DFT results

Crystal  System  Method  Remark  Result
aqueous cleavage of the Ti-N bond of Ti(OOH)(OH)2-NHTi(OH)3 (a cluster model of titanium nitride in peroxide) by HF with H3O⁺  explicit solvation by 3 extra waters, 1 molar etchant in preassociated form, bond from metal to entering group formed first  PBE0-D3(BJ)/SMD//B3LYP-D4  this method missed its lab check; rough, as its top isn't a saddle; the metal has fewer neighbors than in many solids, so may react far more easily than its film; the metal may hold too few waters; ωB97M-V's barriers on metals are below measured ones; forms with a further bridge, which can be much lower, were left out  Gibbs free energy of activation ΔG‡ at 25 °C for the greatest climb from the reactants or any previously reached minimum 23.2 kJ/mol; log10 of the pseudo-first-order Eyring rate constant per bond in s⁻¹ at 25 °C and 1 mol/L preassociated etchant 8.7
aqueous cleavage of the Si-H bond of Si(OSiH3)3-H (a cluster model of silicon's native oxide) by water  associative mechanism, in pure water, 3 extra water molecules treated explicitly  ωB97M-V/SMD//B3LYP-D4  this method missed its lab check  Gibbs free energy of activation ΔG‡ at 25 °C for the greatest climb from the reactants or any previously reached minimum 112.4 kJ/mol; log10(k_Eyring/s⁻¹) per bond at 25 °C in pure water -6.9
the aqueous cleavage of the Si-Si bond of Si(SiH3)(OH)2-SiH3 (a cluster model of silicon) by acid hydrolysis with H3O⁺  3 further explicit waters, etchant at 1 mol/L, direct path with no adduct  LC-ωPBE-D3(BJ)/SMD//B3LYP-D4  this method missed its lab check; probably too high, as the hydronium must stay beside the bond  Gibbs free energy of activation ΔG‡ at 25 °C for the greatest climb from the reactants or any previously reached minimum 152.3 kJ/mol; log10 of the reaction rate per bond in 1/s from the Eyring equation at 25 °C with 1 M etchant -13.9
Ta-O hydrolysis step in acidic wet etching of Ta2O5 (modeled by the TaO(OH)2-OTaO(OH)2 cluster) with aqueous H3O⁺  no further explicit waters, etchant at 1 mol/L, hydrolysis  LC-ωPBE-D3(BJ)/SMD//B3LYP-D4  this method missed its lab check; the metal has fewer neighbors than in many solids, so may react far more easily than its film; the metal may hold too few waters; with so few waters the separated reactants lie too high, so the etchant seems too reactive; ωB97M-V's barriers on metals are below measured ones; forms with a further bridge, which can be much lower, were left out  Gibbs free energy of activation ΔG‡ at 25 °C for the greatest climb from the reactants or any previously reached minimum 60.8 kJ/mol; log10 of the reaction rate per bond in 1/s from the Eyring equation at 25 °C with 1 M etchant 2.1
aqueous cleavage of the Si-O bond of SiF2-O in the ring SiF2O(SiH2O)4 (a cluster model of SiO2) by HF2⁻  explicit solvation by 3 further H2O, 1 mol dm⁻³ etchant, by an associative mechanism  ωB97M-V/C-PCM//B3LYP-D4  this method missed its lab check  Gibbs free energy of activation ΔG‡ at 25 °C for the greatest climb from the reactants or any previously reached minimum 30.2 kJ/mol; log10 of the reaction rate per bond in 1/s from the Eyring equation at 25 °C with 1 M etchant 7.5
aqueous cleavage of the Si-Si bond of Si(OH)-Si under the dimer of a nine-atom cage cut from Si(100) and capped with H (a cluster model of silicon) by water  neat H₂O, 3 added explicit H₂O, associative route other than the lowest-lying one located  ωB97M-V/C-PCM//B3LYP-D4  this method missed its lab check  Gibbs free energy of activation ΔG‡ at 25 °C for the greatest climb from the reactants or any previously reached minimum 101.7 kJ/mol
aqueous cleavage of the Sn-O bond of Sn(OH)3-OSn(OH)2CH3 (a cluster model of a tin-oxo resist) by water  +3 explicit H2O, pure H2O, hydrolysis  LC-ωPBE-D3(BJ)/SMD//B3LYP-D4  this method missed its lab check; the metal has fewer neighbors than in many solids, so may react far more easily than its film; the metal may hold too few waters; ωB97M-V's barriers on metals are below measured ones; forms with a further bridge, which can be much lower, were left out  Gibbs free energy of activation ΔG‡ at 25 °C for the greatest climb from the reactants or any previously reached minimum 39.7 kJ/mol; log10(k_Eyring/s⁻¹) per bond at 25 °C in pure water 5.8
the aqueous cleavage of the In-As bond of InCl2(H2O)-AsH2 (a cluster model of InAs) by H3PO4  3 further explicit waters, etchant at 1 mol/L, a path on which the metal first binds the new group  LC-ωPBE-D3(BJ)/SMD//B3LYP-D4  this method missed its lab check; the metal has fewer neighbors than in many solids, so may react far more easily than its film; the metal may hold too few waters; ωB97M-V's barriers on metals are below measured ones  Gibbs free energy of activation ΔG‡ at 25 °C for the greatest climb from the reactants or any previously reached minimum 46.8 kJ/mol; log10 of the reaction rate per bond in 1/s from the Eyring equation at 25 °C with 1 M etchant 4.6
reaction of H3PO4 with Y(OH)F(H2O)–OY(OH)2(H2O) (model compound for Y2O3) that cleaves the Y–O linkage in aqueous solution  with 3 more explicit water molecules and 1 mol dm⁻³ etchant, entering group attaches to the metal first, not the most favourable route found  PBE0-D3(BJ)/SMD//B3LYP-D4  this method missed its lab check; rough, as a constrained structure stands in for a saddle; the metal has fewer neighbors than in many solids, so may react far more easily than its film; the metal may hold too few waters; ωB97M-V's barriers on metals are below measured ones; forms with a further bridge, which can be much lower, were left out  Gibbs free energy of activation ΔG‡ at 25 °C for the greatest climb from the reactants or any previously reached minimum 28.9 kJ/mol
F⁻-induced Si–N bond scission in Si(NH2)(OH)2-NH2 (a cluster representing silicon nitride) in water  explicit solvation by 3 further H2O, 1 mol dm⁻³ etchant, by an associative mechanism  ωB97M-V/SMD//B3LYP-D4  this method missed its lab check; ωB97M-V's Si-N barriers are far below those from measured etch rates  Gibbs free energy of activation ΔG‡ at 25 °C for the greatest climb from the reactants or any previously reached minimum 58.7 kJ/mol; log10 of the reaction rate per bond in 1/s from the Eyring equation at 25 °C with 1 M etchant 2.5; Eyring log(k_2/M⁻¹ s⁻¹) per bond at 25 °C and infinite dilution 2.5
cleavage of the Si–N bond of the silicon nitride cluster model Si(NH2)3-N(SiH3)2 by H2SO4 in aqueous solution  1 M pre-complexed etchant, +3 explicit H2O, associative route  ωB97M-V/C-PCM//B3LYP-D4  this method missed its lab check; probably overstates the barrier, as another protonated group would leave first; ωB97M-V's Si-N barriers are far below those from measured etch rates  Gibbs free energy of activation ΔG‡ at 25 °C for the greatest climb from the reactants or any previously reached minimum 87.0 kJ/mol; log10 of the pseudo-first-order Eyring rate constant per bond in s⁻¹ at 25 °C and 1 mol/L preassociated etchant -2.5
reaction of the HF2⁻ anion with TaO(OH)2–OTaO(OH)2 (model compound for Ta2O5) that cleaves the Ta–O linkage in water  3 extra explicit H2O, [etchant] = 1 M, incoming ligand coordinates to the metal first  ωB97M-V/SMD//B3LYP-D4  this method missed its lab check; rough, as its top isn't a saddle; the metal has fewer neighbors than in many solids, so may react far more easily than its film; the metal may hold too few waters; ωB97M-V's barriers on metals are below measured ones; forms with a further bridge, which can be much lower, were left out  Gibbs free energy of activation ΔG‡ at 25 °C for the greatest climb from the reactants or any previously reached minimum 87.3 kJ/mol; log10 of the reaction rate per bond in 1/s from the Eyring equation at 25 °C with 1 M etchant -2.5